First-principles data

crystal & method & remark & work of separation W$_{sep}$ [J/m^2] \\
\hline
Ni$_{3}$Se$_{2}$(10-11) (R32) deposited on BaAgSb(0001) (P6$_{3}$/mmc), fit 2 & r²SCAN+rVV10 & this method failed a lab check: work of separation & 0.759 \\